Simulation summary

Sn4InNi2Au in P-3m1; MACE-MPA-0 (machine-learned potential); second-order elastic constant C44: 33.60 GPa; polycrystalline Poisson's ratio ν (Hill average): 0.323; polycrystalline P-wave velocity: 3.624 km/s; isotropic aggregate VS: 1.852 km/s; Debye temperature derived from elastic moduli: 222.2 K
Sn2La2O7 in Fd-3m; SCAN; computed electronic band gap: 3.5 eV [experimental value: band gap 4.3 eV (pyrochlore)]
HgK4P2 in R-3m, (11-20) in-plane biaxial strain of -0.5%; HSE06@PBE; computed smallest direct gap: 1.686 eV
C3H5N5 in P21/c, at 4 GPa; rVV10; min. optical phonon freq. at Γ (imag. as negative): 34.43 cm^-1
Fe2AgSbTe4 in Aem2, biaxially strained by +2.4% in the (001) plane, cell otherwise fixed; SevenNet-0 (machine-learned potential); ΔE vs. the undeformed cell: 8.106 meV atom⁻¹; mean in-plane stress σ∥ (positive = tensile): 1.688 GPa
WVB4 in Pmmm, -1% axial strain in the [100] direction; DFT (PBEsol); D(E) averaged from about 0.2 eV below to about 0.2 eV above EF: 0.447 states/eV per atom; ΔE vs. the undeformed cell: 1.478 meV atom⁻¹; uniaxial stress (tension positive): -5.723 GPa
SeO2Cl2 in Fdd2; MGGAC; computed electronic band gap: 3.2 eV
Al3Se2S in P3m1, under 3 GPa pressure; DFT-LDA; volume: 22 Å³/atom
FrRb2VTe4 in I-42m; DFT (PBEsol); volume: 42 Å³/atom
MoNbSe4 in P-3m1, -1% axial strain in the [11-20] direction; r2SCAN+D3(BJ); volume: 21 Å³/atom
RaO in P63/mmc; hybrid DFT (HSE06); computed smallest direct gap: 3.481 eV; Hill shear modulus: 26.10 GPa; Hill Young's modulus EH: 69.19 GPa; ΔE relative to the B1 phase: 14.00 meV atom⁻¹; polycrystalline Poisson's ratio ν (Hill average): 0.326; polycrystalline P-wave velocity: 3.360 km/s
Ni3Pt4W2 in C2/m; hybrid DFT (HSE06); D(E) averaged from about 0.2 eV below to about 0.2 eV above EF: 0.348 states/eV per atom
TlKCl4 in I41/a, biaxially strained by +4.5% in the (100) plane, cell otherwise fixed; DFT (r2SCAN); ΔE vs. the undeformed cell: 8.857 meV atom⁻¹; mean in-plane stress σ∥ (positive = tensile): 1.051 GPa
RbKHgSb in F-43m; PET-OMAD-S (machine-learned potential); volume: 32 Å³/atom
Mo2NbTa in Pmmm, (010) in-plane biaxial strain of -2%; DFT (PBEsol) (remark: without LO-TO splitting); maximum zone-center phonon frequency (no LO-TO splitting): 271 cm^-1
Ga5P3As2 in C2, biaxially strained by -3% in the (010) plane, cell otherwise fixed; HSE06@PBE; computed smallest direct gap: 2.443 eV [experimental value: GaP0.6As0.4 (alloy, F-43m): smallest direct gap 2.16 eV (polycrystal, 1e+17 carriers per cm³, 300 K, electroreflectance)]